Formula; Symmetry; Case; Method; Remark; Result; lab value
PtAg3; Pm-3m; +2% biaxial strain in (111), no Poisson relaxation; LDA (VWN); -; "DOS near EF (about ±0.2 eV) 0.327 states/eV per atom; mean Fermi speed 8.646 10⁵ m/s"; -
SrAg2Te2; P-3m1; -; PBEsol; doubtful: the cell is unstable against strain in DFT; "C11 71.02 GPa; C12 38.70 GPa; C13 34.03 GPa; C33 68.81 GPa; C44 -18.86 GPa"; -
HgCP2; P2_1/c; -; r2SCAN+rVV10; -; frequency of the highest optical mode at Γ in the computed cell 1359 cm⁻¹; -
SrCO3 (strontium carbonate); R3m; -; SevenNet-0 (machine-learned potential); -; ΔHf -2.3 eV atom⁻¹; SrCO3 (Pnma): formation enthalpy = -1220.1 kJ/mol (298 K)
LaPdZn2Si; I4mm; -; r2SCAN; -; c-axis resistivity–mean free path product 14.43 10⁻¹⁶ Ω m²; -
As2S2Te; R3m; -; rev-vdW-DF2; -; average electron effective mass 0.22 m0; -
Lu2HfN3; P-3m1; -; PBEsol; -; "DOS near EF (about ±0.2 eV) 0.166 states/eV per atom; Voigt–Reuss–Hill shear modulus 170.7 GPa; aggregate Young's modulus Y (VRH) 406.5 GPa; C11 442.0 GPa; C12 102.8 GPa; C13 114.0 GPa"; -
Zn3V2O8 (zinc orthovanadate); P-1; under an applied pressure of 5 GPa; r2SCAN; -; V/N 11 Å^3/atom; -